Simulation summary

TiFe2Co2Au (space group Imm2) by PBEsol (remark: doubtful) -> compression modulus 194 GPa
Ir2GaAl (space group P4/mmm) by r2SCAN -> compression modulus 251 GPa
Li2Ga2SeS3 (space group C2) by SevenNet-l3i5+D3(BJ) (machine-learned potential) -> compression modulus 46 GPa
LuRuSn (space group P4/nmm) by HSE06 -> compression modulus 95 GPa
Ga₂PdLaSi (space group Imm2, orthorhombic) by PET-OMat-S (machine-learned potential) -> compression modulus 91 GPa
NiPt₂W (space group I4/mmm, tetragonal) by PBEsol -> compression modulus 307 GPa
Bi₂PtSr (space group Cmmm, orthorhombic) by r2SCAN -> compression modulus 53 GPa
AlLaCa₂N (space group P4/mmm, tetragonal) by PBEsol -> compression modulus 59 GPa
H₂Ba₂SOI₂ (space group Cm, monoclinic) by rVV10 -> compression modulus 27 GPa
NiCr₂ (space group Fmmm, orthorhombic) by PBEsol -> compression modulus 269 GPa
Pt₄SnS₃Se₇ (space group P3m1, trigonal) by rVV10 -> compression modulus 50 GPa
CuIr₂Pt (space group P4/mmm, tetragonal) by PET-OMat-S (machine-learned potential) -> compression modulus 244 GPa
SrMgSi (space group Pnma) by PBEsol -> compression modulus 47 GPa
Ga₂AgPd₂ (space group P3̄m1, trigonal) by PET-OMat-S (machine-learned potential) -> compression modulus 103 GPa
GaCuPdTi (space group F4̄3m, cubic) by HSE12s -> compression modulus 158 GPa
InAsO₄ (space group I4̄, tetragonal) by MACE-MPA-0 (machine-learned potential) -> compression modulus 23 GPa
InTi₄SiC₂ (space group P6̄m2, hexagonal) by PET-OMat-S (machine-learned potential) -> compression modulus 140 GPa
GeHfO₃ (space group P2₁/m, monoclinic) by PBEsol -> compression modulus 96 GPa
PdCo₃Nb₂ (space group C2, monoclinic) by PBEsol -> compression modulus 213 GPa
AgTa₂Br₁₂ (space group P1̄, triclinic) by rVV10 -> compression modulus 19 GPa
MnHfBa₂O₆ (space group Fm3̄m, cubic) by PBEsol (remark: not the ground state) -> compression modulus 177 GPa
AgSrSi₃ (space group I4mm, tetragonal) by HSE06 -> compression modulus 76 GPa
AlTi₄N₂S (space group P6̄m2, hexagonal) by PBEsol -> compression modulus 175 GPa
In₃Sc₂YN₆ (space group P3m1, trigonal) by PBEsol -> compression modulus 187 GPa